Computed values

Q: What does WC give for tetragonal Nb₁₀FeCo (I4/mmm)?
A: The DOS within ~0.4 eV of E_F is 1.099 states/eV per atom, the spin polarisation near the Fermi level is 5.04 % and the maximum spin magnetic moment on a single atom is 1.111 Bohr magnetons.

Task: estimate the MVS result for hexagonal Si₅C (P6̄m2) (-3% [11̄00] uniaxial strain).
Answer: DOS within ~0.4 eV of E_F 0.095 states/eV per atom

Q: What does r2SCAN give for tetragonal Pd₅PtCu₂ (I4/mmm)?
A: The DOS within ~0.4 eV of E_F is 0.902 states/eV per atom, the highest phonon frequency at q = 0 for the cell used in the calculation is 257.3 1/cm and the mixing enthalpy with respect to Pm3̄m Pd₃Cu and Pm3̄m Pt₃Cu is -5.752 meV atom⁻¹.

Q: What does PBEsol give for orthorhombic Ti₆Mn₃Al₂Tl (Cmmm)?
A: The DOS within ~0.4 eV of E_F is 0.571 states/eV per atom, the Voigt–Reuss–Hill shear modulus is 65.22 GPa, the VRH Young's modulus is 170.6 GPa, the Hill-averaged Poisson ratio is 0.308, the polycrystalline longitudinal sound velocity is 5.947 km s⁻¹ and the polycrystalline shear wave velocity is 3.134 km s⁻¹.

Task: estimate the mBEEF result for trigonal HgBi₂ (P3̄m1).
Answer: DOS within ~0.4 eV of E_F 0.324 states/eV per atom

Q: What does r²SCAN+rVV10 give for La2SnPbO2 (P4mm) (remark: doubtful)?
A: The DOS within ~0.4 eV of E_F is 0.284 states/eV per atom.

Task: estimate the HSE06 result for trigonal Ti₅S₂Se₆Te₂ (P3m1).
Answer: DOS within ~0.4 eV of E_F 0.264 states/eV per atom

Task: estimate the HSEsol result for monoclinic AlNb₂W₃ (P2/m).
Answer: DOS within ~0.4 eV of E_F 0.513 states/eV per atom

Task: estimate the PBEsol+U result for cubic Sm₂Rh₆BC (Fm3̄m) (remark: doubtful: the cells may be in different spin or electronic states, so their differences needn't come from the stated change).
Answer: DOS within ~0.4 eV of E_F 1.342 states/eV per atom, spin polarisation near the Fermi level 63.81 %, maximum spin magnetic moment on a single atom 5.346 Bohr magnetons and mixing enthalpy with respect to Pm3̄m SmRh₃C and Pm3̄m SmRh₃B 16.80 meV atom⁻¹

Q: What does r²SCAN+rVV10 give for W2Nb2Te5Se3 (Pm)?
A: The DOS within ~0.4 eV of E_F is 0.421 states/eV per atom.

Q: What does r²SCAN+rVV10 give for L12 TiPd3 (Pm-3m)?
A: The DOS within ~0.4 eV of E_F is 0.798 states/eV per atom.

Task: estimate the AM05 result for orthorhombic FePtNi₂ (F222).
Answer: DOS within ~0.4 eV of E_F 1.088 states/eV per atom, spin polarisation near the Fermi level -39.15 % and maximum spin magnetic moment on a single atom 2.895 Bohr magnetons

Q: What does vdW-DF-cx give for Pt3TeS5 (Cm)?
A: The DOS within ~0.4 eV of E_F is 0.222 states/eV per atom.

Q: What does r2SCAN give for orthorhombic NbW₂Mo₉ (Immm) (+1.5% biaxial strain parallel to (010))?
A: The DOS within ~0.4 eV of E_F is 0.541 states/eV per atom and the mean in-plane stress σ_∥ (positive = tensile) is 6.364 GPa.

Q: What does PBEsol give for tetragonal Zn₄In₃HgAl₄ (I4mm) (remark: doubtful)?
A: The DOS within ~0.4 eV of E_F is 0.317 states/eV per atom.

Task: estimate the r2SCAN result for SrMg6InGa (P4mm).
Answer: DOS within ~0.4 eV of E_F 0.364 states/eV per atom, highest phonon frequency at q = 0 for the cell used in the calculation 255.1 1/cm and mixing enthalpy with respect to P4/mmm SrMg₆Ga₂ and P4/mmm SrMg₆In₂ 1.256 meV atom⁻¹

Q: What does TM give for orthorhombic La₃Y₃Zn₃Al₂Ga (Imm2)?
A: The DOS within ~0.4 eV of E_F is 0.746 states/eV per atom.

Task: estimate the TPSS result for hexagonal ZrNi₆P₄ (P6̄m2).
Answer: DOS within ~0.4 eV of E_F 0.588 states/eV per atom

Task: estimate the r²SCAN+SOC result for monoclinic Y₆C₂NO₃ (C2/m) (under 6 GPa).
Answer: DOS within ~0.4 eV of E_F 0.129 states/eV per atom

Q: What does HSE06 give for hexagonal Sr₂Ag₆Al₃Ga (P6̄m2) (remark: doubtful)?
A: The DOS within ~0.4 eV of E_F is 0.366 states/eV per atom.

Task: estimate the optPBE-vdW result for rhombohedral Ca₂RuZn₃ (R3̄m).
Answer: DOS within ~0.4 eV of E_F 0.534 states/eV per atom

Task: estimate the WC result for tetragonal TiNbN (P4/nmm).
Answer: DOS within ~0.4 eV of E_F 0.584 states/eV per atom

Task: estimate the HSE06 result for monoclinic Ni₅PtB₆ (Cm).
Answer: DOS within ~0.4 eV of E_F 0.148 states/eV per atom

Task: estimate the PBEsol result for tetragonal Ba₃Ti₂S₇ (I4/mmm) (fixed Ba₃Hf₂S₇ cell).
Answer: DOS within ~0.4 eV of E_F 0.260 states/eV per atom

Task: estimate the optB88-vdW result for rhombohedral LiCaRuGa₃ (R3m).
Answer: DOS within ~0.4 eV of E_F 0.523 states/eV per atom

Q: What does LDA give for tetragonal Ba₄Zn₃AgGe₄ (I4̄2m)?
A: The DOS within ~0.4 eV of E_F is 0.371 states/eV per atom.

Q: What does r²SCAN+rVV10+SOC give for MgAl3 (Fmmm)?
A: The DOS within ~0.4 eV of E_F is 0.361 states/eV per atom.

Q: What does LDA give for hexagonal WC (P-6m2)?
A: The DOS within ~0.4 eV of E_F is 0.168 states/eV per atom.

Task: estimate the HSE06 result for orthorhombic Zr₆Ta₃Ir₂Rh (Cmmm) (+2.25% biaxial strain parallel to (100)).
Answer: DOS within ~0.4 eV of E_F 0.652 states/eV per atom, strain energy 15.30 meV atom⁻¹ and mean in-plane stress σ_∥ (positive = tensile) 5.450 GPa

Q: What does LDA give for tetragonal La₂W₄SiGe₃C₂ (I4mm) (+0.8% [110] uniaxial strain)?
A: The DOS within ~0.4 eV of E_F is 0.477 states/eV per atom.

Q: What does SG4 give for orthorhombic TaRu (Pmmn) (fixed MoRu cell)?
A: The DOS within ~0.4 eV of E_F is 1.073 states/eV per atom, the directionally averaged bare plasma frequency is 6.630 eV and the orientationally averaged ρλ figure of merit is 5.652 10⁻¹⁶ Ω m².

Q: What does r²SCAN+SOC give for trigonal TaTiN₂ (P321)?
A: The DOS within ~0.4 eV of E_F is 0.369 states/eV per atom.